First-principles data

At the RPBE level, ordered Mg<sub>0.25</sub>Zn<sub>0.75</sub>Te (#215) shows a direction-averaged hole mass m<sub>h</sub> (harmonic mean) of 0.239 m₀ and a mixing energy relative to ZnTe and MgTe in the F-43m structure of 12.10 meV atom⁻¹.
At the DFT-PBE level, GaAl3PSb2As (Pm) (remark: doubtful: the gap is so narrow that the bands may be inverted) shows a direction-averaged hole mass m<sub>h</sub> (harmonic mean) of 0.151 m₀.
At the r2SCAN+rVV10 level, AgBP<sub>2</sub>S<sub>6</sub> (#5) shows a direction-averaged hole mass m<sub>h</sub> (harmonic mean) of 0.915 m₀.
At the DFT-PBE level, ordered LiZnAs<sub>0.75</sub>P<sub>0.25</sub> (#215) shows a direction-averaged hole mass m<sub>h</sub> (harmonic mean) of 0.136 m₀, a Voigt–Reuss–Hill shear modulus of 42.77 GPa, an isotropic Young's modulus in the Voigt–Reuss–Hill (VRH) scheme of 102.4 GPa, a maximum zone-centre vibrational frequency of the computational cell of 367.3 1/cm, a mixing energy relative to LiZnP and LiZnAs in the F-43m structure of 3.880 meV atom⁻¹ and a ν<sub>H</sub> of 0.197.
According to DFT (LDA), Sn<sub>3</sub>Ge<sub>6</sub>Se<sub>4</sub>S<sub>2</sub>Te<sub>3</sub> (#8) (remark: doubtful) has a direction-averaged hole mass m<sub>h</sub> (harmonic mean) of 0.207 m₀.
At the DFT-PBEsol level, LaY<sub>5</sub>Ta<sub>2</sub>O<sub>14</sub> (#12) shows a direction-averaged hole mass m<sub>h</sub> (harmonic mean) of 1.953 m₀.
At the RPBE level, Hf2GeSiO8 (C2/m) shows a direction-averaged hole mass m<sub>h</sub> (harmonic mean) of 1.851 m₀.
At the DFT-PBEsol level, ordered Ge<sub>0.25</sub>Si<sub>0.75</sub>O<sub>2</sub> (#5) shows a direction-averaged hole mass m<sub>h</sub> (harmonic mean) of 2.406 m₀.
According to r2SCAN+D3(BJ), a nanosheet of ordered In<sub>0.5</sub>Ga<sub>0.5</sub>Se<sub>0.5</sub>Te<sub>0.5</sub> (#160) (1L) has a direction-averaged hole mass m<sub>h</sub> (harmonic mean) of 2.971 m₀.
According to DFT (LDA), ZrGeSi<sub>4</sub>N<sub>8</sub> (#6) has a direction-averaged hole mass m<sub>h</sub> (harmonic mean) of 1.163 m₀.
According to PBE+D3(BJ), SnZnSe<sub>2</sub> (#160) has a direction-averaged hole mass m<sub>h</sub> (harmonic mean) of 0.366 m₀.
According to DFT (r2SCAN), TiGeO<sub>4</sub> (#65) has a direction-averaged hole mass m<sub>h</sub> (harmonic mean) of 1.666 m₀.
At the PBEsol+D3 level, ordered GaTe<sub>0.5</sub>S<sub>0.5</sub> (#160) shows a direction-averaged hole mass m<sub>h</sub> (harmonic mean) of 0.384 m₀.
According to DFT (r2SCAN), ordered Ga<sub>0.8</sub>Al<sub>0.2</sub>P<sub>0.4</sub>As<sub>0.6</sub> (#160) has a direction-averaged hole mass m<sub>h</sub> (harmonic mean) of 0.200 m₀.
According to DFT-PBE, Pb<sub>6</sub>TeS<sub>2</sub>Se<sub>3</sub> (#8) has a direction-averaged hole mass m<sub>h</sub> (harmonic mean) of 0.390 m₀, a mixing energy relative to Pb<sub>2</sub>SSe and Pb<sub>2</sub>TeSe in the Cm structure of 5.247 meV atom⁻¹, a Voigt–Reuss–Hill shear modulus of 15.25 GPa, an isotropic Young's modulus in the Voigt–Reuss–Hill (VRH) scheme of 38.47 GPa, a maximum zone-centre vibrational frequency of the computational cell of 187.4 1/cm and a ν<sub>H</sub> of 0.262.
According to rSCAN, a sheet of Hf2SnS6 (C2/m) (1 layer) has a direction-averaged hole mass m<sub>h</sub> (harmonic mean) of 0.438 m₀.
According to DFT (r2SCAN), a nanosheet of ZrSn<sub>2</sub>SeS<sub>5</sub> has a direction-averaged hole mass m<sub>h</sub> (harmonic mean) of 0.496 m₀ and a mixing energy relative to isostructural ZrSn<sub>2</sub>S<sub>6</sub> and ZrSn<sub>2</sub>Se<sub>6</sub> sheets of -5.229 meV atom⁻¹.
According to DFT-PBEsol, ordered Al<sub>0.5</sub>In<sub>0.25</sub>Ga<sub>0.25</sub>Sb (#111) has a direction-averaged hole mass m<sub>h</sub> (harmonic mean) of 0.089 m₀, a Voigt–Reuss–Hill shear modulus of 26.79 GPa, an isotropic Young's modulus in the Voigt–Reuss–Hill (VRH) scheme of 68.28 GPa, a maximum zone-centre vibrational frequency of the computational cell of 315.3 1/cm, a mixing energy relative to Al<sub>3</sub>InSb<sub>4</sub> and InGa<sub>3</sub>Sb<sub>4</sub> in the P-43m structure of 2.265 meV atom⁻¹ and a ν<sub>H</sub> of 0.275.
At the DFT (LDA) level, a nanosheet of hexagonal GaS (2-layer stack) (remark: doubtful) shows a direction-averaged hole mass m<sub>h</sub> (harmonic mean) of 4.380 m₀.
According to PBE+D3, ordered Zn<sub>0.5</sub>Cd<sub>0.5</sub>SnO<sub>3</sub> (#8) (remark: doubtful) has a direction-averaged hole mass m<sub>h</sub> (harmonic mean) of 2.028 m₀.
According to DFT-PBEsol, ordered In<sub>0.625</sub>Ga<sub>0.125</sub>Al<sub>0.25</sub>P<sub>0.75</sub>Sb<sub>0.25</sub> (#42) (remark: doubtful) has a direction-averaged hole mass m<sub>h</sub> (harmonic mean) of 0.273 m₀.
According to r2SCAN+D3(BJ), cubic perovskite SrSnO<sub>3</sub> (remark: doubtful) has a direction-averaged hole mass m<sub>h</sub> (harmonic mean) of 1.012 m₀.
According to PBE+D3(BJ), a sheet of MoSeTe (P-3m1) (3 layers) has a direction-averaged hole mass m<sub>h</sub> (harmonic mean) of 0.762 m₀.
According to DFT (LDA), a nanosheet of alpha-Hg<sub>2</sub>MoO<sub>4</sub> (1L) (remark: doubtful) has a direction-averaged hole mass m<sub>h</sub> (harmonic mean) of 0.978 m₀.
According to PBE+D3(BJ), ordered Hf<sub>0.5</sub>Zr<sub>0.5</sub>Br<sub>4</sub> (#3) (remark: doubtful) has a direction-averaged hole mass m<sub>h</sub> (harmonic mean) of 1.311 m₀.
At the DFT-PBE level, Ca3CdC4O12 (P-1) (remark: doubtful) shows a direction-averaged hole mass m<sub>h</sub> (harmonic mean) of 5.005 m₀.
At the PBEsol+D3(BJ) level, Li<sub>6</sub>CdCl<sub>8</sub> (#225) (remark: doubtful) shows a direction-averaged hole mass m<sub>h</sub> (harmonic mean) of 1.287 m₀.
At the DFT-PBEsol level, ordered K<sub>0.5</sub>Li<sub>0.5</sub>TaO<sub>3</sub> (#146) (remark: doubtful) shows a direction-averaged hole mass m<sub>h</sub> (harmonic mean) of 1.941 m₀.
According to DFT (r2SCAN), Cd<sub>2</sub>Zn<sub>4</sub>S<sub>3</sub>Te<sub>2</sub>Se (#8) has a direction-averaged hole mass m<sub>h</sub> (harmonic mean) of 0.302 m₀ and a mixing energy relative to Cd<sub>2</sub>Zn<sub>4</sub>S<sub>3</sub>Te<sub>3</sub> and Cd<sub>2</sub>Zn<sub>4</sub>S<sub>3</sub>Se<sub>3</sub> in the Cm structure of 24.90 meV atom⁻¹.
According to DFT-PBE, ordered Bi<sub>2</sub>Se<sub>0.5</sub>S<sub>2.5</sub> (#11) (remark: doubtful) has a direction-averaged hole mass m<sub>h</sub> (harmonic mean) of 0.952 m₀.
At the DFT (LDA) level, a sheet of WMoSe4 (Pmmn) (1 layer) shows a direction-averaged hole mass m<sub>h</sub> (harmonic mean) of 0.595 m₀.
According to DFT-PBEsol, ordered CsPbI<sub>1.5</sub>Cl<sub>0.5</sub>Br (#69) has a direction-averaged hole mass m<sub>h</sub> (harmonic mean) of 0.133 m₀.